According to HSE06 ΔSCF on r2SCAN+rVV10 geometries, a C atom (bonded to 3 H and Si; one of 3 alike) of intact adsorbed SiMe3(OMe) on clean Ge(100)-p(2×2) with buckled dimers (adsorption density 0.78 nm⁻²) (remark: not checked against measurements) has a C 1s XPS binding-energy shift relative to C bonded to 3 H and Si in gas-phase trimethylmethoxysilane of -0.53 eV.